DFT results

Q: What does rev-vdW-DF2 give for the elementary step H2O(ad) → OH(ad) + H(ad) on acac-modified Ru(10-15) (ligand density 1.8 nm⁻²) (1.69 nm² cell, acac: acetylacetonate) (remark: this method missed its lab check on clean surfaces' barriers; the barrier may be far too high, as the path may not begin at the reactant's lowest pose; any barrier to entering the layer is left out)?
A: The transition-state energy relative to the gas-phase reactant is -0.09 eV.

Task: estimate the rev-vdW-DF2 result for As_N defect in a freestanding h-BN monolayer (remark: the electrons may not be bound; the conduction band edge is a weakly bound state; such values missed their lab check).
Answer: acceptor level (0/-) below Ec -0.41 eV

Task: estimate the PBEsol result for defect-pyrochlore-type CaGeO3 (stress-free) (remark: not checked against measurements; the defect-pyrochlore cell's phonons weren't tested).
Answer: relative phase energy E − E(perovskite) 1211.0 meV per formula unit

Task: estimate the ωB97M-V//r2SCAN+rVV10 result for the reaction Mo(CO)6 → Mo(CO)5* + CO at a full inhibitor layer of butanoic acid (bound by nPrCOOH + OH* → C4H7O2* + H2O; 4.5 per nm²), less one molecule per cell, on amorphous Al2O3 with 7.2 OH per nm² (1.11 nm² cell) (remark: not checked against measurements; an unconfirmed saddle; one patch of a glass that a learned potential made; the reference layer relaxed to a lower form; the slab has a lower form).
Answer: apparent activation energy relative to the separated reactants 0.99 eV and activation barrier relative to the adsorbed state 1.97 eV

Task: estimate the HSE06+rVV10 on r2SCAN+rVV10 geometries result for one W atom on free-standing monolayer 1H-WSe2 with a vacancy of one W and all its six Se neighbours (remark: the same calculation in r2SCAN+rVV10 missed its lab check; the empty opening is metastable).
Answer: E_ads at the most favorable site, referenced to the isolated atom, positive for binding 8.26 eV, transition-state energy relative to the isolated atom, for passage through the sheet -7.58 eV, ΔE at the most stable site, relative to an adatom on the defect-free sheet -7.09 eV and energy relative to an adatom on the pristine sheet at the transition state for passing through -6.40 eV

Q: What does transition-state theory with Eckart tunneling on PW6B95-D3(BJ)//ωB97X-D3(BJ) give for the reaction of Rh(CH2CHCH2)3 with HCl to form Rh(CH2CHCH2)2Cl and CH3CHCH2 in the gas phase (remark: the same calculation in ωB97M-V missed its lab check on rates)?
A: The common logarithm of the high-pressure limiting rate coefficient in cm³ molecule⁻¹ s⁻¹ at 100 °C is -18.8, the common logarithm of the high-pressure limiting rate coefficient in cm³ molecule⁻¹ s⁻¹ at 200 °C is -17.7, the common logarithm of the high-pressure limiting rate coefficient in cm³ molecule⁻¹ s⁻¹ at 300 °C is -17.0 and the common logarithm of the high-pressure limiting rate coefficient in cm³ molecule⁻¹ s⁻¹ at 400 °C is -16.5.

Task: estimate the r2SCAN+rVV10 result for the etch step (*O)3Si(OH) + HF(g) → (*O)3SiF + H2O(g) (HF replacing OH) on α-quartz SiO2(10-10) with 7.6 vicinal silanols per nm² (1.31 nm² cell).
Answer: length of the new silicon–fluorine bond in the reaction product 1.58 Å

Q: What does transition-state theory on r2SCAN-D4//PBE0-D3(BJ) give for the gas-phase reaction Hf(NEtMe)(OMe)3 → Hf(NHMe)(OMe)3 + C2H4 (remark: not checked against measurements)?
A: The log10 of the HPL rate constant k∞ in s⁻¹ at 200 °C is -17.1, the log10 of the HPL rate constant k∞ in s⁻¹ at 300 °C is -11.9 and the log10 of the HPL rate constant k∞ in s⁻¹ at 400 °C is -8.1.

Q: What does ωB97M-V//ωB97X-D3(BJ) give for the gas-phase electron–FNO collision process yielding the NF⁺ fragment ion, a neutral O atom and 2 free electrons (remark: not checked against measurements)?
A: The 0 K thermochemical limit for the reaction is 17.97 eV.

Task: estimate the rev-vdW-DF2 result for the band of the symmetric C-H stretch of CH3 bonded to O (3 modes per cell) at the reacting site after the step O-H* + Hf(OMe)4 → O-Hf(OMe)3* + MeOH on (-111) facet of monoclinic HfO2 hydroxylated to 2.3 terminal and 2.3 bridging OH sites per nm² (1.3 nm² cell) (remark: such values missed their lab check in r2SCAN+rVV10; the product may have lower forms).
Answer: intensity-weighted mean harmonic frequency 2907 cm^-1

Task: estimate the r2SCAN result for the Σ43 (335)[1-10] symmetric tilt grain boundary in fluorite CoSi2 (remark: may include another fault beside the boundary; a lower structure may exist; may depend on the cell's size).
Answer: radius of the largest sphere that contains no nucleus 2.29 Å

Task: estimate the r2SCAN-D4//ωB97X-D3(BJ) result for the gas-phase dissociative ionization e⁻ + SnH2Ph → SnHPh + H⁺ + 2 e⁻ (remark: not checked against measurements).
Answer: 0 K thermochemical limit for the reaction 15.63 eV